Calculated properties

crystal & symmetry & case & method & calculated VBM–CBM gap [eV] & experiment \\
\hline
Sr$_{2}$Bi$_{2}$O$_{7}$ & #74 & - & G0W0 with spin-orbit coupling & 2.01 & - \\
B$_{6}$Se & #166 & - & HSE & 0.66 & - \\
KLaNiN2 & Pnma & - & r²SCAN & 0.11 & - \\
Hf$_{3}$Ta$_{3}$Sn$_{5}$ & #194 & non-spin-polarized & r²SCAN & 0.00 & - \\
Pb$_{2}$HfTiO$_{6}$ & #107 & - & r2SCAN+rVV10 & 2.63 & - \\
Zr3BN5 & Pmmm & - & r²SCAN & 0.34 & - \\
HgMn2UO6 & R3 & - & r2SCAN+U+rVV10 & 1.06 & - \\
cubic SrTiO3 & Pm-3m & - & HSE & 3.34 & band gap 3.2 eV (298 K) \\
P12O25 & P21/m & - & HSE & 5.93 & - \\
Bi$_{2}$Mn$_{2}$O$_{7}$ & #227 & - & HSE & 1.93 & - \\
Ge$_{5}$Si$_{3}$O$_{16}$ & #152 & - & G0W0 with spin-orbit coupling & 7.72 & - \\
Mn$_{2}$MoO$_{5}$ & #141 & - & r²SCAN & 0.86 & - \\